Simulation summary

Compound & Symmetry & Functional & Result \\
\hline
orthorhombic MgPd$_2$Ga$_5$ & Immm, No. 71 & DFT (r2SCAN) & electron occupation of the 4d subshell per palladium atom 9.3; normalized first moment of the occupied Pd 4d projected density of states about E$_F$ -3.96 eV; electron occupation of the 4s subshell per gallium atom 1.1; normalized first moment of the occupied Ga 4s projected density of states about E$_F$ -6.50 eV; electron occupation of the 4p subshell per gallium atom 2.1; normalized first moment of the occupied Ga 4p projected density of states about E$_F$ -4.10 eV \\
monoclinic MnPdAu & Cm, No. 8 & DFT (r2SCAN) & electron occupation of the 3d subshell per manganese atom 5.4; normalized first moment of the occupied Mn 3d projected density of states about E$_F$ -3.46 eV; electron occupation of the 4d subshell per palladium atom 9.4; normalized first moment of the occupied Pd 4d projected density of states about E$_F$ -2.91 eV; electron occupation of the 5d subshell per gold atom 9.7; normalized first moment of the occupied Au 5d projected density of states about E$_F$ -4.83 eV \\
trigonal Nb$_3$SI$_3$Br$_3$Cl & P3m1, No. 156 & r2SCAN+rVV10 & electron occupation of the 4p subshell per bromine atom 5.2; occupied Br 4p band center relative to the valence band maximum -3.91 eV; electron occupation of the 3p subshell per chlorine atom 5.5; occupied Cl 3p band center relative to the valence band maximum -3.75 eV \\
tetragonal MgMn$_2$S$_4$ & I4$_1$/amd, No. 141 & DFT (r2SCAN) & electron occupation of the 3d subshell per manganese atom 5.2; normalized first moment of the occupied Mn 3d projected density of states about E$_F$ -3.49 eV; electron occupation of the 3p subshell per sulfur atom 5.0; normalized first moment of the occupied S 3p projected density of states about E$_F$ -3.36 eV \\
monoclinic Sc$_6$AsSe$_5$ & C2/m, No. 12 & DFT (r2SCAN) & electron occupation of the 4p subshell per selenium atom 4.8; normalized first moment of the occupied Se 4p projected density of states about E$_F$ -5.15 eV \\
trigonal LaGaIrO$_6$ & P-31c, No. 163 & DFT (r2SCAN) & electron occupation of the 4p subshell per gallium atom 0.7; occupied Ga 4p band center relative to the valence band maximum -4.23 eV; electron occupation of the 5d subshell per iridium atom 6.0; occupied Ir 5d band center relative to the valence band maximum -4.86 eV; electron occupation of the 2p subshell per oxygen atom 4.8; occupied O 2p band center relative to the valence band maximum -2.93 eV \\
orthorhombic Ni$_2$Pt$_5$Zn & Pbam, No. 55 & DFT (r2SCAN) & electron occupation of the 3d subshell per nickel atom 8.7; normalized first moment of the occupied Ni 3d projected density of states about E$_F$ -2.01 eV; electron occupation of the 5d subshell per platinum atom 9.1; normalized first moment of the occupied Pt 5d projected density of states about E$_F$ -3.47 eV; electron occupation of the 3d subshell per zinc atom 10; normalized first moment of the occupied Zn 3d projected density of states about E$_F$ -7.19 eV \\
C20H20N2NiO10 & P-1 & r2SCAN+rVV10 & electron occupation of the 2p subshell per nitrogen atom 3.5; occupied N 2p band center relative to the valence band maximum -6.23 eV; electron occupation of the 1s subshell per hydrogen atom 0.5; occupied H 1s band center relative to the valence band maximum -6.60 eV; electron occupation of the 3d subshell per nickel atom 8.2; occupied Ni 3d band center relative to the valence band maximum -1.14 eV \\
orthorhombic Ag$_3$Te$_2$S & Cmcm, No. 63 & r2SCAN+rVV10 & electron occupation of the 3p subshell per sulfur atom 4.9; normalized first moment of the occupied S 3p projected density of states about E$_F$ -3.05 eV \\
tetragonal Y$_2$PdAl & P4/mmm, No. 123 & DFT (r2SCAN) & electron occupation of the 4d subshell per yttrium atom 2.0; normalized first moment of the occupied Y 4d projected density of states about E$_F$ -2.14 eV; electron occupation of the 4d subshell per palladium atom 9.3; normalized first moment of the occupied Pd 4d projected density of states about E$_F$ -3.18 eV; electron occupation of the 3p subshell per aluminum atom 2.3; normalized first moment of the occupied Al 3p projected density of states about E$_F$ -2.01 eV \\
Pd4CuTe & Cmcm & DFT (r2SCAN) & electron occupation of the 5p subshell per tellurium atom 3.9; normalized first moment of the occupied Te 5p projected density of states about E$_F$ -5.30 eV \\
orthorhombic HoIrSi & Pnma, No. 62 & DFT (r2SCAN) & electron occupation of the 5d subshell per holmium atom 2.2; normalized first moment of the occupied Ho 5d projected density of states about E$_F$ -2.95 eV; electron occupation of the 5d subshell per iridium atom 8.0; normalized first moment of the occupied Ir 5d projected density of states about E$_F$ -3.25 eV; electron occupation of the 3p subshell per silicon atom 2.9; normalized first moment of the occupied Si 3p projected density of states about E$_F$ -3.76 eV \\
orthorhombic RaBi$_2$Nb$_2$O$_9$ & Fmm2, No. 42 & DFT (r2SCAN) & electron occupation of the 2p subshell per oxygen atom 5.0; occupied O 2p band center relative to the valence band maximum -2.16 eV \\
V6MoAl & Amm2 & DFT (r2SCAN) & electron occupation of the 3d subshell per vanadium atom 4.0; normalized first moment of the occupied V 3d projected density of states about E$_F$ -1.40 eV; electron occupation of the 4d subshell per molybdenum atom 5.5; normalized first moment of the occupied Mo 4d projected density of states about E$_F$ -2.24 eV; electron occupation of the 3p subshell per aluminum atom 2.6; normalized first moment of the occupied Al 3p projected density of states about E$_F$ -2.75 eV \\
tetragonal La$_2$MgZn$_4$Ge$_3$ & P-4m2, No. 115 & DFT (r2SCAN) & electron occupation of the 5d subshell per lanthanum atom 2.5; normalized first moment of the occupied La 5d projected density of states about E$_F$ -2.69 eV; electron occupation of the 4f subshell per lanthanum atom 0.2; normalized first moment of the occupied La 4f projected density of states about E$_F$ -1.88 eV; electron occupation of the 3d subshell per zinc atom 9.9; normalized first moment of the occupied Zn 3d projected density of states about E$_F$ -8.11 eV \\
cubic Cs$_2$ZnOs(CN)$_6$ & Fm-3m, No. 225 & DFT (r2SCAN) & electron occupation of the 2p subshell per carbon atom 2.5; occupied C 2p band center relative to the valence band maximum -3.89 eV; electron occupation of the 2p subshell per nitrogen atom 3.8; occupied N 2p band center relative to the valence band maximum -3.63 eV \\